DFT results

* CaY₂InS in P4/mmm, on the lattice of CaLa2InS: MS0 calculated energy gap 0.0 eV